Simulation summary

We ran DFT (PBEsol) on a neutral W vacancy (site 1 of 2) in W$_{2}$TiSi$_{2}$C$_{5}$ (P3m1, No. 156) (supercell size: 40 atoms) and found that its DOS within ~0.4 eV of E$_{F}$ is 0.359 states/eV per atom.
When Si-site Ge in MgNiSi (I4/mmm, No. 139) (on 1 of 10 sublattice sites) is calculated with DFT (LDA), the DOS within ~0.4 eV of E$_{F}$ is 0.508 states/eV per atom.
When a neutral Cu interstitial in Ta2W2SSe7 (Pm) (24-atom cell) is calculated with r2SCAN+rVV10, the DOS within ~0.4 eV of E$_{F}$ is 0.377 states/eV per atom.
We ran hybrid DFT (HSE06) on neutral Li in an interstitial position in BaZrP$_{2}$ (R$\bar{3}$m, No. 166) (supercell size: 28 atoms) (remark: doubtful: the average over energy may be far from the value at the Fermi level itself, and can even change the other way) and found that its DOS within ~0.4 eV of E$_{F}$ is 0.132 states/eV per atom.
When a neutral Pd vacancy in La$_{2}$Pd$_{6}$BSn (C2/m, No. 12) (supercell size: 30 atoms) is calculated with DFT (r2SCAN), the DOS within ~0.4 eV of E$_{F}$ is 0.474 states/eV per atom.
When Hf3Te2 (I4/mmm) is calculated with hybrid DFT (HSE06), the DOS within ~0.4 eV of E$_{F}$ is 0.333 states/eV per atom.
When neutral antisite Ta on the Zr sublattice in a sheet of Zr$_{2}$TaS$_{6}$ (supercell size: 27 atoms) is calculated with WC (remark: doubtful: the cells may differ in a second way, such as a distortion that only some of them made, so their differences needn't come from the stated change), the DOS within ~0.4 eV of E$_{F}$ is 0.315 states/eV per atom.
When a neutral Zr vacancy (site 1 of 2) in Zr$_{4}$NbC$_{5}$ (R$\bar{3}$m, No. 166) (supercell size: 30 atoms) is calculated with SG4, the DOS within ~0.4 eV of E$_{F}$ is 0.259 states/eV per atom.
When Cd$_{2}$Ge (Fm$\bar{3}$m, No. 225) is calculated with DFT (PBEsol), the DOS within ~0.4 eV of E$_{F}$ is 0.260 states/eV per atom.
When Ti$_{4}$GeN$_{3}$ (P6$_{3}$/mmc, No. 194) is calculated with hybrid DFT (HSE06), the DOS within ~0.4 eV of E$_{F}$ is 0.363 states/eV per atom, the G$_{Hill}$ is 144.7 GPa, the Young's modulus (Voigt–Reuss–Hill average) is 360.0 GPa, the C11 is 417.9 GPa, the C12 is 150.2 GPa and the C13 is 143.3 GPa.
When a neutral Pd-on-Sn antisite in Pd8InSn2 (Immm) (33-atom cell) is calculated with DFT (PBEsol), the DOS within ~0.4 eV of E$_{F}$ is 0.480 states/eV per atom.
When Hf$_{2}$PSeS (P1, No. 1) is calculated with rev-vdW-DF2, the DOS within ~0.4 eV of E$_{F}$ is 0.285 states/eV per atom and the mixing energy relative to Hf$_{2}$PSe$_{2}$ and Hf$_{2}$PS$_{2}$ in the R$\bar{3}$m structure is 1.016 meV/atom.
We ran r2SCAN+rVV10+SOC on Ti-site Nb in delta′-Ti$_{2}$N (on 1 of 20 sublattice sites) and found that its DOS within ~0.4 eV of E$_{F}$ is 0.465 states/eV per atom.
We ran DFT (r2SCAN) on CuAuAgZn$_{4}$ (P2/m, No. 10) and found that its DOS within ~0.4 eV of E$_{F}$ is 0.246 states/eV per atom.
We ran hybrid DFT (HSE06) on neutral antisite Al on the Ta sublattice (site 3 of 3) in Ta$_{3}$CrAl$_{2}$C$_{2}$ (P3m1, No. 156) (supercell size: 32 atoms) and found that its DOS within ~0.4 eV of E$_{F}$ is 0.271 states/eV per atom.
When V substituting for Cr in Y2CrFe (R3m) (1 in 7) is calculated with hybrid DFT (HSE06), the DOS within ~0.4 eV of E$_{F}$ is 0.795 states/eV per atom.